DFT results

We ran EAM (force field) on Fe3Pt3Pd2Ni4 (space group Pmm2) (+2.25% shear strain between [010] and [100]) and found that its energy relative to the unstrained cell is 1.492 meV/atom and its shear stress is 1.694 GPa.

We ran ADP (force field) on hexagonal close-packed nickel ((11-20) biaxial strain, ε = -1.6%) and found that its energy relative to the unstrained cell is 4.687 meV/atom and its mean in-plane stress, positive in tension is -4.207 GPa.